Calculated properties

Compound	Symmetry	Theory	Lowest zone-center optical phonon frequency (negative if imaginary) [cm⁻¹]
LaAuSi	P63mc, hexagonal	GGA-PBEsol	50.62